| Formula | Symmetry | Case | Method | Result |
|---|---|---|---|---|
| GeSi₃ | #160 | (0001)-plane biaxial strain: +1.6% | DFT (LDA) | V/N 21.1 Å^3/atom |
| Hf₃Nb₅Ru₄ | #139 | +2% strain along the [001] axis, no transverse cell relaxation | DFT-r2SCAN | mean nearest-neighbour distance 2.808 Å; distance from niobium to the closest atom in its first coordination shell 2.760 Å; distance from Nb to its farthest first-shell neighbor 3.244 Å |